Formula  Space group  Functional  Total magnetic moment per atom [Bohr magnetons per atom]
RaBaTi2S6  #156  DFT-r2SCAN  0.00
Pd3Sn2  Pnma  DFT-PBE  0.00